Calculated properties

Compound & Symmetry & Functional & Result \\
\hline
Ca2 La4 O2 Sb3 & I4/mmm, #139 & r²SCAN+rVV10 & electronic density of states at the Fermi level N(E$_F$) 0.25 per eV per atom \\
IrB (iridium monoboride) & Cmcm, #63 & r2SCAN & electric field gradient V$_{zz}$ at B 0.36 ×10²¹ V/m²; η$_Q$(B) 0.83; modulus of the boron nuclear quadrupole coupling e²Qq/h 0.349 MHz; frequency of the uppermost B NQR line 0.194 MHz \\
Hf3TiC2As2 & P3m1 & r2SCAN & σ$_{abs}$/V for a small spherical nanoparticle in water at λ = 400–700 nm 12 μm²/μm³; σ$_{abs}$/V for a small spherical nanoparticle in water at λ = 700–1350 nm 7.8 μm²/μm³ \\
Cu6 Ni1 Pd1 & P4/mmm, #123 & r2SCAN & interband imaginary permittivity ε″ at 3 eV 9.2; interband imaginary permittivity ε″ at 5 eV 6.0 \\